Simulation summary

Compound & System & Method & Remark & Result \\
\hline
HF adsorbed on an α-cristobalite SiO$_2$(101) slab carrying 4.9 F per nm² & undissociated, 0.61 molecules/nm² & CCSD(T)-corrected RPA+rSE//r2SCAN+rVV10 & not checked against measurements & adsorption energy (negative if bound) -0.18 eV \\
HCHO on clean Cu(111) & undissociated, 1.14 molecules/nm² & rev-vdW-DF2 & the same calculation in r2SCAN+rVV10 missed its lab check & adsorption energy (negative if bound) -0.30 eV \\
C$_2$H$_4$* on TiSi$_2$(131) (C54 phase, Si/Ti termination, cell with a < b < c) & - & optB88-vdW//rev-vdW-DF2 & the same calculation in rev-vdW-DF2 missed its lab check & adsorption energy (negative if bound) -1.31 eV; formation energy (against CH4(g) and H2(g)) 1.01 eV \\
NO adsorbed on amorphous Al2O3 with 7.2 OH per nm² & coverage 0.90 per nm², intact & RPBE-D3//r2SCAN+rVV10 & not checked against measurements; one small patch, and a learned potential made the glass; the surface is metastable, as it has a lower form & adsorption energy (negative if bound) -0.29 eV \\
HF on clean Ru(0001) & undissociated, 0.99 molecules/nm² & RPA@PBEsol//r2SCAN+rVV10 & not checked against measurements & adsorption energy (negative if bound) -0.05 eV \\
SiCl3N(C(CH3)(NCH3))(CH3) adsorbed on Si-terminated MnP-type RhSi(011) (axes b < a < c) & - & optB88-vdW//rev-vdW-DF2 & the same calculation in rev-vdW-DF2 missed its lab check; a lower, chelated state may have been missed & adsorption energy (negative if bound) -1.45 eV; formation energy (against CH4(g), NH3(g), SiH4(g), HCl(g) and H2(g)) -0.14 eV \\
MeNH2 adsorbed on TiN(111), with a full layer of NH in the places of the next N & coverage 1.08 per nm², intact & vdW-DF2 & not checked against measurements; an idealized termination & adsorption energy (negative if bound) -0.27 eV \\
SiHCl$_3$ on a Si(100)-(2×1) slab whose dimer atoms each carry one Cl & undissociated, 0.85 molecules/nm² & rev-vdW-DF2//r2SCAN+rVV10 & not checked against measurements & adsorption energy (negative if bound) -0.24 eV \\
CF$_4$ on clean Si$_{0.5}$Ge$_{0.5}$(100), p(2×2) reconstruction with asymmetric (buckled) dimers & undissociated, 0.82 molecules/nm² & HSE06-D3//r2SCAN+rVV10 & the same calculation in r2SCAN+rVV10 missed its lab check; one random arrangement of the alloy & adsorption energy (negative if bound) -0.18 eV \\
Hf(OMe)4 adsorbed on bare Cu2O(111) & undissociated, 0.81 molecules/nm² & rev-vdW-DF2//r2SCAN+rVV10 & not checked against measurements; counts from the monomer, though the vapour can be largely dimers & adsorption energy (negative if bound) -2.91 eV \\
Hf(NMe2)4 adsorbed on aminated monoclinic HfO2(001), with 3.8 bridging NH2 and 3.8 bridging OH per nm² & undissociated, 0.95 molecules/nm² & RPA+rSE@PBEsol//r2SCAN+rVV10 & not checked against measurements; the surface is metastable, as it has a lower form; at best metastable, as a reacted form is lower in r2SCAN+rVV10 & adsorption energy (negative if bound) -1.73 eV \\
XeF$_2$ on a suspended single layer of WSe$_2$ & undissociated, 0.66 molecules/nm² & RPBE-D3//r2SCAN+rVV10 & not checked against measurements & adsorption energy (negative if bound) -0.28 eV \\